Computed values

Crystal & Symmetry & Theory & Result \\
\hline
CaGeTe2 & Pm & HSE06 & ε$_{inf}$ 11.45; min ω$_{opt}$(Γ) 49 cm^-1; highest Γ-point phonon frequency including LO–TO splitting 204 cm^-1 \\
GaScO$_3$ & #12 & r2SCAN & ε$_{inf}$ 3.85; min. optical phonon freq. 95 cm^-1; highest Γ-point phonon frequency including LO–TO splitting 798 cm^-1; inverse effective dielectric constant (1/ε$_∞$ − 1/ε_0) 0.1792 \\